Q: What does r2SCAN+rVV10 give for a free-standing rutile (P42/mnm) GeO2(101) slab with 6 cation layers (2×1 cell, with 2 H2O taken up on each face per 46 Å² cell) (remark: not checked against measurements)?
A: The surface stress component parallel to the 8.81 Å lattice vector (positive = tensile) is 1.25 N/m, the τ⊥ (surface stress normal to the 8.81 Å cell edge, tension positive) is 1.57 N/m and the shear surface stress abs(f12) (axis 1 along the 8.81 Å lattice vector) is 0.01 N/m.